DFT results

[r2SCAN+rVV10] rammelsbergite (nickel diarsenide), (001) biaxial strain, ε = +0.75%: average DOS within approximately ±0.2 eV of the Fermi level = 0.380 states/eV per atom, E_strained − E_unstrained = 1.056 meV atom⁻¹, mean in-plane normal stress in the tension-positive convention = 1.411 GPa
[vdW-DF-cx] orthorhombic BaIr₂Ga₅ (No. 71): average DOS within approximately ±0.2 eV of the Fermi level = 0.445 states/eV per atom
[LDA] tetragonal LiNbPt₂ (No. 123): average DOS within approximately ±0.2 eV of the Fermi level = 0.577 states/eV per atom, Fermi velocity averaged over the Fermi surface = 5.817 10⁵ m/s
[WC] hexagonal Ta₆PtAl₂ (No. 189): average DOS within approximately ±0.2 eV of the Fermi level = 0.504 states/eV per atom
[r²SCAN] ScPdSn2 (P4/nmm): average DOS within approximately ±0.2 eV of the Fermi level = 0.516 states/eV per atom
[LDA] cubic TaIr₂ (No. 227): average DOS within approximately ±0.2 eV of the Fermi level = 1.204 states/eV per atom
[MN15-L] tetragonal FeAlSn (No. 107): average DOS within approximately ±0.2 eV of the Fermi level = 0.531 states/eV per atom, Fermi velocity averaged over the Fermi surface = 3.577 10⁵ m/s, spin polarization near the Fermi level = -42.85 %, largest local spin magnetic moment μ_spin = 2.085 μB
[HSE06+D3(BJ)] Pd3TeSe5 (R3), on the lattice of Pt3TeSe5: average DOS within approximately ±0.2 eV of the Fermi level = 0.281 states/eV per atom